Cd4SeO3 (space group Cm) / r2SCAN meta-GGA / formation energy -1.00 eV/atom